Within HSE, Au on Hf's site in monoclinic HfO2 (P21/c) (charge -3, Au relaxed off the site, like an interstitial beside a vacancy) is found to have an on-site IFC of Au (softest axis) of 4.5 eV/Å², an Au self-force constant in the principal direction of intermediate stiffness of 7.4 eV/Å² and an on-site spring constant k_max of gold in the direction of greatest stiffness of 34.0 eV/Å².